Calculated properties

DFT (r2SCAN) run on Cu₂Pd₃Sr (P6/mmm) finished: formation enthalpy = -0.4 eV per atom